Simulation summary

According to binary-encounter-Bethe (BEB) theory on Hartree-Fock orbitals with an ωB97M-V threshold, gaseous Ga(CH2tBu)Cl2 (name: dichloro(neopentyl)gallium) (remark: not checked against measurements) has a Maxwellian electron-impact ionization rate coefficient at Te = 2 eV of 2.8e-16 m³/s, a Maxwellian electron-impact ionization rate coefficient at Te = 3 eV of 3e-15 m³/s, a Maxwellian electron-impact ionization rate coefficient at Te = 5 eV of 2.3e-14 m³/s and a Maxwellian electron-impact ionization rate coefficient at Te = 10 eV of 1.4e-13 m³/s.
According to PBE0-D3(BJ)/SMD//B3LYP-D4, the aqueous cleavage of the Si-Si bond of Si(OH)3-SiH3 (a cluster model of silicon) by water (helped by H3PO4) (3 further explicit waters, etchant at 1 mol/L, associative path) (remark: this method missed its lab check) has a Gibbs free energy of activation ΔG‡ at 25 °C for the greatest climb from the reactants or any previously reached minimum of 97.7 kJ/mol and a log10(k_Eyring/s⁻¹) per bond at 25 °C with 1 mol/L etchant of -4.3.
At the r²SCAN ΔSCF on r²SCAN+rVV10 geometries level, a surface Mo atom (bonded to 10 Mo, and to Cl of the adsorbate; level with the adsorbate-free surface's top heavy atom; one of 4 alike) beside reacted BCl3 (split into BCl (on Mo) and 2 × Cl (on Mo)) on clean Mo(110) surface (coverage 0.89 per nm²) (remark: its lab check passed, but had no case like this; other products may be lower) shows a Mo 3d5/2 core-level binding energy (CLBE, Fermi-level reference, aligned to one measured peak) of 227.75 eV, a Mo 3d5/2 binding energy shift relative to the substrate peak of -0.14 eV, an initial-state contribution to the Mo 3d5/2 core-level shift relative to the substrate peak of 0.00 eV and a Mo 3d5/2 XPS shift due to final-state effects, measured from the substrate's own peak of -0.14 eV.
At the transition-state theory on optB88-vdW//r²SCAN+rVV10 level, (cyclopentadienyl)tris(dimethylamido)hafnium adsorbed on a full inhibitor layer of trichloro(propyl)silane (bound by Si(nPr)Cl3 + H* → SiC3H7Cl2* + HCl; 2.6 per nm²), less one molecule per cell, on amorphous Si3N4 with 4.3×10¹⁴ cm⁻² NH2 and 4.3×10¹⁴ cm⁻² NH (1.16 nm² cell, gas at 10 Pa) (remark: not checked against measurements; one patch of a glass that a learned potential made; the slab has a lower form; with estimated vibrations) shows a log10(equilibrium coverage) of the molecularly adsorbed species at 250 °C, as a fraction of sites and with reactions neglected of -6.6.